Computed values

orthorhombic neptunium(001), 8.3-Å-thick slab; LDA+SOC; surface energy σ: 2.98 J/m²
NaIrS2(10-10) [P-3m1, no. 164], 12.6-Å-thick slab; HSEsol (remark: doubtful: it includes the strain energy of another functional's geometry); surface energy σ: 1.03 J/m²
VCo3Ga2(110) [P4/mmm, no. 123], 5.7-Å-thick slab; PBEsol; surface energy σ: 2.15 J/m²
NiTi2O5(001) [Cmcm, no. 63], 9.8-Å-thick slab; SevenNet-l3i5 (machine-learned potential); surface energy σ: 1.12 J/m²